LDA run on tetragonal GaIn2N7Sc4 in I4mm (remark: doubtful: it includes the strain energy of another functional's geometry) finished: E_f = -1.37 eV per atom
PET-OMat-S (machine-learned potential) run on Fe14CoGa in Cmmm finished: E_f = -0.03 eV per atom